{"compound": "clean ruthenium (0001) surface", "system": "reaction RuO4 → RuO3* + O* at a full inhibitor layer of butanoic acid (bound by nPrCOOH → C4H7O2* + ½ H2; 6.3 per nm²), less one molecule per cell,, supercell area of 1.57 nm²", "method": "r²SCAN+rVV10", "remark": "the inhibitors move aside, over an unknown barrier", "reacting Ru-O distance at the transition state (shorter of two) [Å]": 1.94, "reacting Ru-O distance at the transition state (longer of two) [Å]": 2.52, "reacting Ru-Ru distance at the transition state [Å]": 2.73}